DFT results

- Ag2GeSSe2 [Cmc21]: hybrid DFT (HSE06) atomic volume 24.7 Å³ per atom
- V3Fe4 [I4/mmm], -1% biaxial strain in the (001) plane: PET-OMat-S (machine-learned potential) atomic volume 12.0 Å³ per atom